{"formula": "rhombohedral SbSiTe3", "sg": "R-3", "case": "neutral missing Sb atom (v_Sb)", "xc": "r²SCAN+rVV10", "vacancy-induced Δμ_tot [Bohr magnetons]": 0.00}
{"formula": "hexagonal Gd3Pt5", "sg": "P-62m", "case": "neutral missing Pt atom (v_Pt)", "xc": "r²SCAN+rVV10", "vacancy-induced Δμ_tot [Bohr magnetons]": 0.01}
{"formula": "tetragonal Fe3Ni4", "sg": "I4/mmm", "case": "neutral missing Ni atom (v_Ni)", "xc": "r2SCAN", "vacancy-induced Δμ_tot [Bohr magnetons]": -0.25}
{"formula": "orthorhombic SrCaAl4O8", "sg": "Imm2", "case": "neutral missing Al atom (v_Al)", "xc": "r2SCAN", "vacancy-induced Δμ_tot [Bohr magnetons]": 1}
{"formula": "orthorhombic SrPdGa3", "sg": "Cmcm", "case": "neutral missing Sr atom (v_Sr)", "xc": "PBEsol", "vacancy-induced Δμ_tot [Bohr magnetons]": 0.00}
{"formula": "monoclinic Sc2AlN", "sg": "C2/c", "case": "neutral missing Al atom (v_Al)", "xc": "r2SCAN", "vacancy-induced Δμ_tot [Bohr magnetons]": 0.85}
{"formula": "wadeite (K2ZrSi3O9)", "case": "neutral missing O atom (v_O)", "xc": "HSE06", "vacancy-induced Δμ_tot [Bohr magnetons]": 0.00}
{"formula": "Zr3Al4C6", "sg": "R-3m", "case": "neutral Al vacancy", "xc": "r2SCAN", "vacancy-induced Δμ_tot [Bohr magnetons]": 0.00}
{"formula": "Zn2Si2As3P", "sg": "C2", "case": "neutral Zn vacancy", "xc": "r²SCAN+rVV10", "vacancy-induced Δμ_tot [Bohr magnetons]": 0.00}
{"formula": "InSiSe3", "sg": "R-3", "case": "neutral Se vacancy", "xc": "r²SCAN+rVV10", "vacancy-induced Δμ_tot [Bohr magnetons]": 0.00}
{"formula": "Y2Ag2InSn", "sg": "P3m1", "case": "neutral Sn vacancy", "xc": "r²SCAN+rVV10", "vacancy-induced Δμ_tot [Bohr magnetons]": 0.00}
{"formula": "rhombohedral Fe3Co3Si2", "sg": "R3m", "case": "neutral missing Fe atom (v_Fe)", "xc": "r2SCAN", "vacancy-induced Δμ_tot [Bohr magnetons]": -1.99}